[LAK on r2SCAN geometries] amorphous gallium zinc oxide with an atomic Ga:Zn ratio of 2:1, Ga atom (bonded to 5 O; 3.19 Å from the defect) at interstitial H (charge -1; as H on metal; nearest metals Zn at 1.6 Å, Ga at 1.8 Å, Ga at 2.9 Å, Zn at 3.1 Å and Zn at 3.2 Å) (remark: such values missed their lab check; a learned potential made the glass; usually not the lowest form at this charge): ⁷¹Ga quadrupolar coupling constant C_Q = -15.2 MHz
[r²SCAN] amorphous indium gallium oxide with an atomic In:Ga ratio of 1:5, Ga atom (bonded to 5 O at 1.92 to 1.96 Å), defect-free, quenched sample 7 (remark: such values missed their lab check; a learned potential made the glass): ⁷¹Ga quadrupolar coupling constant C_Q = 18.7 MHz, EFG asymmetry parameter η = 0.69
[HSE06 on r2SCAN geometries] amorphous indium gallium oxide with an atomic In:Ga ratio of 2:1, Ga atom (bonded to 4 O at 1.81 to 1.88 Å), defect-free, quenched sample 7 (remark: such values missed their lab check; a learned potential made the glass): ⁷¹Ga quadrupolar coupling constant C_Q = 14.5 MHz
[HSE06 on r2SCAN geometries] amorphous-phase Ga2O3, Ga atom (bonded to 5 O; to 4 O without the defect; 2.49 Å from the defect) at interstitial H (charge -1; as H on metal; nearest metals Ga at 1.5 Å, Ga at 2.5 Å, Ga at 2.8 Å, Ga at 3.2 Å and Ga at 3.4 Å) (remark: such values missed their lab check; a learned potential made the glass; usually not the lowest form at this charge; the sign means little, as η is near 1): ⁷¹Ga quadrupolar coupling constant C_Q = -21.4 MHz
[HSE06 on r2SCAN geometries] non-crystalline In–Ga–Zn oxide with [In]:[Ga]:[Zn] = 1:4:1, Ga atom (bonded to 4 O; to 5 O without the defect; 2.79 Å from the defect) at interstitial H (charge -1; as a hydroxyl; nearest metals Ga at 2.2 Å, Ga at 2.7 Å, Ga at 2.7 Å, Ga at 2.8 Å and In at 3.0 Å) (remark: such values missed their lab check; a learned potential made the glass; metals trap two of the electrons, and in HSE06 such forms are almost never as stable as charge +1; includes a lasting rearrangement of the glass): ⁷¹Ga quadrupolar coupling constant C_Q = 28.8 MHz
[r²SCAN] amorphous Ga-Zn oxide (Ga:Zn = 1:1), Ga atom (bonded to 4 O and 1 H; to 4 O without the defect; 1.77 Å from the defect) at interstitial H (charge -1; as H on metal; nearest metals Zn at 1.6 Å, Ga at 1.8 Å, Zn at 2.4 Å, Ga at 3.0 Å and Zn at 3.1 Å) (remark: such values missed their lab check; a learned potential made the glass; usually not the lowest form at this charge): ⁷¹Ga quadrupolar coupling constant C_Q = 8.8 MHz, EFG asymmetry parameter η = 0.19
[LAK on r2SCAN geometries] amorphous In-Ga oxide (In:Ga = 1:2), Ga atom (bonded to 4 O; 2.48 Å from the defect) at interstitial H (charge -1; as a hydroxyl; nearest metals Ga at 2.5 Å, In at 2.6 Å, Ga at 2.8 Å, In at 2.9 Å and Ga at 2.9 Å) (remark: such values missed their lab check; a learned potential made the glass; metals trap two of the electrons, and in HSE06 such forms are almost never as stable as charge +1; includes a lasting rearrangement of the glass): ⁷¹Ga quadrupolar coupling constant C_Q = 18.4 MHz
[r²SCAN] low-density amorphous structure of InGaZnO4 at 5.53 grams per cubic centimetre, Ga atom (bonded to 4 O; 3.72 Å from the defect) at an O vacancy with one H 2.7 Å away (charge -1; as H on metal; the missing O was bonded to 1 Ga and 2 Zn; the metals nearest to the vacant site are Ga at 1.4 Å, Zn at 1.8 Å, Ga at 2.9 Å, Zn at 3.4 Å and Ga at 3.7 Å) (remark: such values missed their lab check; a learned potential made the glass; metals trap two of the electrons, and in HSE06 such forms are almost never as stable as charge +1): ⁷¹Ga quadrupolar coupling constant C_Q = -13.8 MHz, EFG asymmetry parameter η = 0.47
[LAK on r2SCAN geometries] amorphous gallium zinc oxide with an atomic Ga:Zn ratio of 5:1, Ga atom (bonded to 4 O; 3.00 Å from the defect) at interstitial H (charge -1; as H on metal; nearest metals Ga at 1.6 Å, Ga at 2.3 Å, Ga at 2.6 Å, Ga at 3.0 Å and Ga at 3.2 Å) (remark: such values missed their lab check; a learned potential made the glass; usually not the lowest form at this charge): ⁷¹Ga quadrupolar coupling constant C_Q = 16.7 MHz
[HSE06 on r2SCAN geometries] non-crystalline In–Ga–Zn oxide with [In]:[Ga]:[Zn] = 3:2:1, Ga atom (bonded to 4 O; 3.43 Å from the defect) at interstitial H (charge +1; as a hydroxyl; nearest metals In at 2.4 Å, In at 2.6 Å, Ga at 3.0 Å, In at 3.1 Å and In at 3.3 Å) (remark: such values missed their lab check; a learned potential made the glass): ⁷¹Ga quadrupolar coupling constant C_Q = 10.8 MHz
[LAK on r2SCAN geometries] amorphous In-Ga-Zn oxide (In:Ga:Zn = 2:3:1), Ga atom (with a share of the trapped electrons; neighbours O at 1.88, 1.88 and 2.07 Å; nearest metal In at 2.72 Å; 1.45 Å from the defect) at an O vacancy (charge 0; the missing O was bonded to 2 In and 1 Ga; nearest metals Ga at 1.5 Å, In at 2.4 Å, In at 2.5 Å, Zn at 2.9 Å and Ga at 2.9 Å) (remark: such values missed their lab check; a learned potential made the glass): ⁷¹Ga quadrupolar coupling constant C_Q = 23.7 MHz, EFG asymmetry parameter η = 0.15
[LAK on r2SCAN geometries] amorphous gallium zinc oxide with an atomic Ga:Zn ratio of 1:2, Ga atom (neighbours O at 1.86, 1.88 and 1.89 Å; H at 1.62 Å; nearest metal Zn at 2.93 Å; 1.62 Å from the defect) at an O vacancy holding two H (charge 0; as two H on metals; the missing O was bonded to 1 Ga and 3 Zn; nearest metals Ga at 1.8 Å, Zn at 2.1 Å, Zn at 2.2 Å, Zn at 3.1 Å and Zn at 3.2 Å) (remark: such values missed their lab check; a learned potential made the glass; includes a lasting rearrangement of the glass): ⁷¹Ga quadrupolar coupling constant C_Q = 11.6 MHz, EFG asymmetry parameter η = 0.48